Computed values

formula & symmetry & case & theory & remark & energy of formation [eV] \\
\hline
W$_2$VN$_3$ & Amm2 & point defect Va$_{\mathrm{N}}^{0}$ (next to 4 V and 2 W), relative to the pure elements, supercell of 30 atoms & r2SCAN & - & 1.87 \\
2H-MoTe2 & P63/mmc & neutral H interstitial, 24-atom cell, Te-rich & rev-vdW-DF2 & - & 0.58 \\
NbTaO$_5$ & C2/m & point defect v$_{\mathrm{O}}^{0}$ (site 3 of 4), relative to the pure elements, supercell of 28 atoms & PBE & - & 4.81 \\
HfZrSi2O8 & I-4m2 & neutral Zr-on-Si antisite (site 1 of 2), 36-atom cell, from the pure elements & r2SCAN & doubtful: it includes the strain energy of another functional's geometry & 1.10 \\
nickel monosilicide & Pmmn & point defect C$_{\mathrm{i}}^{0}$, in the nickel-rich limit, using a cell of 32 atoms & SevenNet-0 (machine-learned potential) & doubtful: it relaxed to a cell whose proportions differ from the given one's by over 8% & 1.65 \\
B-tantala & - & point defect v$_{\mathrm{O}}^{0}$ (site 3 of 3), in the tantalum-rich limit, using a cell of 28 atoms & LDA & doubtful: it includes the strain energy of another functional's geometry & 2.57 \\
LiNbO3-type lithium tantalate & - & point defect v$_{\mathrm{O}}^{0}$, relative to the pure elements, supercell of 40 atoms & PBE & doubtful: it includes the strain energy of another functional's geometry & 6.51 \\
AuAgLi$_2$O$_2$ & Fmmm & point defect v$_{\mathrm{Ag}}^{0}$, relative to the pure elements, supercell of 36 atoms & PBEsol & - & 0.85 \\
SnNa$_4$O$_3$ & P1 & point defect v$_{\mathrm{Na}}^{0}$ (site 4 of 4), relative to the pure elements, supercell of 32 atoms & MACE-MPA-0 (machine-learned potential) & - & 1.29 \\
Y2TeO6 & R-3 & neutral H interstitial, 36-atom cell, from the pure elements & PBE & doubtful: it includes the strain energy of another functional's geometry & 0.62 \\
RuHfP & P31m & point defect v$_{\mathrm{P}}^{0}$ (next to 6 Hf and 3 Ru), relative to the pure elements, supercell of 27 atoms & r2SCAN & - & 4.09 \\
Sc$_2$LuF$_9$ & Cmmm & point defect Lu$_{\mathrm{i}}^{0}$, relative to the pure elements, supercell of 24 atoms & PBE & doubtful: it includes the strain energy of another functional's geometry & 2.37 \\